First-principles data

| compound | space group | case | theory | remark | result |
|---|---|---|---|---|---|
| Ge5SnN8 | Pm | - | rSCAN | doubtful | directionally averaged hole effective mass (harmonic mean) 5.715 m0 |
| Ba10InAl10Sb | Pmm2 | - | GGA-PBE | - | density of electronic states g(E) within roughly 0.4 eV on either side of the Fermi level 0.498 states/eV per atom |
| SnSiO4 | Cmmm | +1.5% biaxial strain in the (010) plane, other dimensions held | GGA-PBEsol | - | nearest-neighbor distance averaged over all atoms 1.864 Å; shortest Sn–neighbor distance in the first coordination shell 2.049 Å; first-shell Sn bond distance (max.) 2.082 Å |
| WMoS3Se | P3m1 | - | r2SCAN+rVV10 | doubtful: it includes the strain energy of another functional's geometry | ΔH_f -0.9 eV atom⁻¹ |